Computed values

DFT-r2SCAN gives a Zn-for-In substitution in InCaB$_{2}$O$_{6}$ (R$\bar{3}$, rhombohedral) (on 1 of 4 sublattice sites) a unit-cell parameter a of 4.885 angstrom, a cell length c of 16.49 angstrom, an average distance from the dopant site to its 6 nearest neighbors of 2.062 angstrom and a change in average atomic volume of -1.529 %. DFT-r2SCAN gives CaBa$_{5}$ (P4/mmm, tetragonal) a unit-cell parameter a of 5.052 angstrom, a cell length c of 14.38 angstrom, a crystal density of 3.288 g/cm^3, a mean nearest-neighbor separation of 4.273 angstrom and a smallest interatomic separation of 4.184 angstrom. DFT-r2SCAN gives PtIrCa$_{4}$ (C2/c, monoclinic) a unit-cell parameter a of 9.147 angstrom, a unit-cell parameter b of 13.28 angstrom, a cell length c of 6.327 angstrom, a crystal density of 5.652 g/cm^3, a mean nearest-neighbor separation of 2.915 angstrom and a conventional-cell β of 123.1 degrees. DFT-r2SCAN gives Ti$_{3}$C$_{2}$O (C2/m, monoclinic) a unit-cell parameter a of 5.278 angstrom, a unit-cell parameter b of 9.124 angstrom and a cell length c of 5.296 angstrom. DFT-r2SCAN gives Br substituting for Se in RbPt2Se3 (R-3m) (1 in 12) a unit-cell parameter a of 7.492 angstrom, a cell length c of 20.27 angstrom, an average distance from the dopant site to its 3 nearest neighbors of 2.723 angstrom and a change in average atomic volume of 0.222 %. DFT-r2SCAN gives a Ge-for-Fe substitution in NiPt$_{2}$Fe (P4/mmm, tetragonal) (on 1 of 8 sublattice sites) a unit-cell parameter a of 3.863 angstrom, a cell length c of 3.637 angstrom, an average distance from the dopant site to its 12 nearest neighbors of 2.705 angstrom and a change in average atomic volume of 0.270 %. DFT-r2SCAN predicts that a P-for-N substitution (site 2 of 3) in Al$_{2}$Ga$_{6}$N$_{3}$As$_{5}$ (P1, triclinic) (on 1 of 6 sublattice sites) has a unit-cell parameter a of 3.737 angstrom, a unit-cell parameter b of 6.491 angstrom, a cell length c of 12.33 angstrom, an average distance from the dopant site to its 4 nearest neighbors of 2.359 angstrom and a change in average atomic volume of 4.322 %. DFT-PBEsol gives a Zn-for-Al substitution (site 5 of 5) in Al$_{7}$AuLa$_{2}$ (C222, orthorhombic) (on 1 of 21 sublattice sites) a unit-cell parameter a of 6.090 angstrom, a unit-cell parameter b of 6.084 angstrom, a cell length c of 11.00 angstrom, an average distance from the dopant site to its 5 nearest neighbors of 2.539 angstrom and a change in average atomic volume of -0.435 %. DFT-HSE06 predicts that Hg substituting for Al (site 2 of 4) in kyanite (Al2SiO5) (P-1) (1 in 8) has a unit-cell parameter a of 5.722 angstrom, a unit-cell parameter b of 7.262 angstrom, a cell length c of 7.909 angstrom, an average distance from the dopant site to its 6 nearest neighbors of 2.178 angstrom and a change in average atomic volume of 5.478 %. DFT-r2SCAN gives an Al-for-Cu substitution in SnHgCu$_{2}$S$_{4}$ (I$\bar{4}$2m, tetragonal) (on 1 of 8 sublattice sites) a unit-cell parameter a of 5.618 angstrom, a cell length c of 11.11 angstrom, an average distance from the dopant site to its 4 nearest neighbors of 2.294 angstrom and a change in average atomic volume of 2.717 %. rVV10 predicts that CuAsO2 (P-1) has a unit-cell parameter a of 4.544 angstrom, a unit-cell parameter b of 5.307 angstrom, a cell length c of 5.816 angstrom, a crystal density of 4.803 g/cm^3, a mean nearest-neighbor separation of 1.848 angstrom and a mean layer spacing of 3.781 angstrom. DFT-r2SCAN predicts that a Pb-for-In substitution in Al$_{5}$InAs$_{3}$Sb$_{3}$ (P3m1, trigonal) (on 1 of 4 sublattice sites) has a unit-cell parameter a of 4.258 angstrom, a cell length c of 20.89 angstrom, an average distance from the dopant site to its 4 nearest neighbors of 2.774 angstrom and a change in average atomic volume of 0.989 %.